{"formula": "HfZn5", "sg": "F-43m", "xc": "DFT-r2SCAN", "enthalpy of formation [eV atom⁻¹]": 0.01}
{"formula": "HgGe2Si2O7", "sg": "P-1", "xc": "DFT-HSE06", "high-frequency dielectric constant ε∞": 2.88, "min. optical phonon freq. (Γ point) [cm⁻¹]": 48, "highest optical phonon frequency for q → 0 including the nonanalytic term [cm⁻¹]": 1210}